Simulation summary

An O atom (bonded to 3 In and 1 Zn; 3.91 Å from the defect) at an O vacancy holding two H (charge 0; as two H on metals; the missing O was bonded to 2 Ga and 1 Zn; nearest metals Zn at 1.8 Å, Ga at 2.0 Å, Ga at 2.2 Å, In at 3.6 Å and Zn at 3.7 Å) in amorphous InGaZnO4 quenched at 270 K/ps was studied in r²SCAN (remark: such values missed their lab check; a learned potential made the glass; includes a lasting rearrangement of the glass), where its ¹⁷O quadrupolar coupling constant C_Q equals -2.12 MHz and its electric field gradient asymmetry parameter equals 0.75. An O atom (bonded to 1 In and 3 Zn; 3.29 Å from the defect) at an O vacancy holding one H (charge -1; as H on metal; the missing O was bonded to 1 Ga and 2 Zn; nearest metals Ga at 1.8 Å, Zn at 2.0 Å, Zn at 2.6 Å, Zn at 3.2 Å and Zn at 3.7 Å) in non-crystalline In–Ga–Zn oxide with [In]:[Ga]:[Zn] = 1:1:2 was studied in LAK on r²SCAN geometries (remark: such values missed their lab check; a learned potential made the glass; it may ionize in a larger cell; metals trap two of the electrons, and in HSE06 such forms are almost never as stable as charge +1; includes a lasting rearrangement of the glass), where its ¹⁷O quadrupolar coupling constant C_Q equals 1.89 MHz. An O atom (bonded to 2 Ga and 1 Zn; 3.36 Å from the defect) at interstitial H (charge +1; as a hydroxyl; nearest metals Zn at 2.5 Å, In at 2.5 Å, Zn at 2.7 Å, In at 2.8 Å and Ga at 3.5 Å) in non-crystalline In–Ga–Zn oxide with [In]:[Ga]:[Zn] = 3:1:2 was studied in HSE06 on r²SCAN geometries (remark: such values missed their lab check; a learned potential made the glass; includes a lasting rearrangement of the glass), where its ¹⁷O quadrupolar coupling constant C_Q equals 3.29 MHz. An O atom (bonded to 1 In and 3 Zn; to 2 In and 2 Zn without the defect; 2.48 Å from the defect) at interstitial H (charge -1; as a hydroxyl; nearest metals Zn at 2.4 Å, Zn at 2.5 Å, Zn at 2.6 Å, Zn at 2.6 Å and Zn at 2.7 Å) in amorphous indium zinc oxide with an atomic In:Zn ratio of 1:3 was studied in r²SCAN (remark: such values missed their lab check; a learned potential made the glass; it may ionize in a larger cell; metals trap two of the electrons, and in HSE06 such forms are almost never as stable as charge +1), where its ¹⁷O quadrupolar coupling constant C_Q equals 1.90 MHz and its electric field gradient asymmetry parameter equals 0.53. An O atom (bonded to 3 Ga; 2.79 Å from the defect) at interstitial H (charge -1; as a hydroxyl; nearest metals Ga at 2.4 Å, Ga at 2.6 Å, Ga at 2.7 Å, Ga at 2.8 Å and Ga at 2.9 Å) in amorphous Ga2O3 was studied in LAK on r²SCAN geometries (remark: such values missed their lab check; a learned potential made the glass; metals trap two of the electrons, and in HSE06 such forms are almost never as stable as charge +1; includes a lasting rearrangement of the glass), where its ¹⁷O quadrupolar coupling constant C_Q equals 4.47 MHz. Within r²SCAN, an O atom (bonded to 3 In; 3.28 Å from the defect) at an O vacancy (charge 0; the missing O was bonded to 3 In; nearest metals In at 1.7 Å, In at 1.9 Å, In at 2.3 Å, In at 3.1 Å and Ga at 3.3 Å) in non-crystalline In–Ga–Zn oxide with [In]:[Ga]:[Zn] = 2:1:1 (remark: such values missed their lab check; a learned potential made the glass) is found to have a ¹⁷O quadrupolar coupling constant C_Q of 3.57 MHz and an electric field gradient asymmetry parameter of 0.39.